DFT results

compound & space group & functional & calculated band gap on the k-point mesh, which may exceed the true gap (0 if below 0.1 eV) [eV] \\
\hline
Fe$_9$Mg$_3$O$_{16}$ & C222, No. 21 & PBE+U & 1.77 \\
Cr$_2$LaP$_2$ & Pmmn, No. 59 & PBE & 0.00 \\